DFT results

With HSE06+D3, we obtain for Cu2PdI4 (space group P-1) (no spin) a theoretical least direct gap of 1.11 eV and a density of 6.33 g/cm³.
With HSE06, we obtain for tetragonal ordered Rb0.5Na0.5InTe2 (space group I422) a theoretical least direct gap of 1.87 eV.
Calculations on LuAlTeO6 (space group P312) with HSE06 yield a theoretical least direct gap of 5.70 eV, a density of 6.81 g/cm³ and an energy above competing phases of -15 meV/atom.
With r2SCAN+rVV10, we obtain for CrH(NH2)2 (space group Cmcm) a theoretical least direct gap of 2.60 eV.